kesterite SnZnCuAgSe4 | r2SCAN+rVV10 (remark: may be too low, without LO-TO splitting) | maximum phonon wavenumber 232 cm^-1
Y2OS2 [No. 14], conduction electrons | r2SCAN with spin–orbit coupling | Seebeck coefficient α for a doping density of 1e+18/cm³ at 600 K -765 μV/K | Seebeck coefficient α for a doping density of 1e+19/cm³ at 600 K -566 μV/K | Seebeck coefficient α for a doping density of 1e+20/cm³ at 600 K -369 μV/K | Seebeck coefficient α for a doping density of 1e+21/cm³ at 600 K -174 μV/K
CaGe(PO4)2 [C2/c] | DFT (r2SCAN) | average linear thermal expansivity at T = 300 K 10.0 ppm/K | mean coefficient of linear thermal expansion from 300 to 1000 K 11.5 ppm/K | direction-averaged linear thermal expansivity at 300 K from a full quasi-harmonic calculation 10.5 ppm/K | mean Gruneisen coefficient γ(300 K) 1.03 | thermal pressure slope αV·KT at 300 K 2.4 MPa/K | volumetric expansion from zero-point vibrations relative to the static lattice 0.87 % of volume
Pd2Co [No. 71] | DFT (r2SCAN) | averaged Co self-IFC 99 N/m | averaged Pd self-IFC 159 N/m
ordered Sr0.5Ca0.5NiIn2 [No. 38] | DFT (r2SCAN) | resistivity ρa at T = 300 K 14 μΩ·cm | electrical resistivity along the b axis at 300 K 19 μΩ·cm | electrical resistivity along the c axis at 300 K 32 μΩ·cm
double perovskite TaNdSr2O6, evaluated at temperature T = 300 K | DFT (r2SCAN) | median phonon mean free path for heat conduction 16 nm | median group speed of heat-conducting phonon modes 2.6 km s⁻¹ | median lifetime of heat-carrying phonons 5.4 ps
MgCd3Te4 [I-42m] | r2SCAN with spin–orbit coupling | Seebeck coefficient S of the undoped material at 900 K -514 μV/K
AgTeSe3 [No. 12], conduction electrons | HSE06 with spin–orbit coupling | Seebeck coefficient α for a doping density of 1e+18/cm³ at 600 K -119 μV/K | Seebeck coefficient α for a doping density of 1e+19/cm³ at 600 K -185 μV/K | Seebeck coefficient α for a doping density of 1e+20/cm³ at 600 K -127 μV/K | Seebeck coefficient α for a doping density of 1e+21/cm³ at 600 K -34 μV/K
BaPt2Ga4 [Immm] | PBEsol with spin–orbit coupling | resistivity ρ at 300 K 19.0 μΩ·cm
CaNiPt3O8 [R-3m] | r2SCAN+U | 298 K rms displacement ⟨u_c²⟩^(1/2) of calcium atoms 0.098 Å | root-mean-square displacement of calcium perpendicular to the c axis at 298 K 0.099 Å | 298 K rms displacement ⟨u_c²⟩^(1/2) of nickel atoms 0.112 Å | root-mean-square displacement of nickel perpendicular to the c axis at 298 K 0.063 Å | 298 K rms displacement ⟨u_c²⟩^(1/2) of platinum atoms 0.101 Å | root-mean-square displacement of platinum perpendicular to the c axis at 298 K 0.051 Å
TiYO3F [No. 12], evaluated at temperature T = 600 K | DFT (r2SCAN) | 100 × F_cubic/F_harmonic at classical thermal displacements 20 | 100 × τ_4ph⁻¹/τ_total⁻¹ for heat-carrying modes 13 | tunnelling contribution as a percentage of thermal conductivity 29
sinhalite (AlMgBO4), conduction electrons | HSE06 with spin–orbit coupling | maximum power factor divided by relaxation time at 300 K 2.8 ×10¹⁰ W/(m K² s) | maximum power factor divided by relaxation time at 600 K 7.8 ×10¹⁰ W/(m K² s) | maximum power factor divided by relaxation time at 900 K 14 ×10¹⁰ W/(m K² s)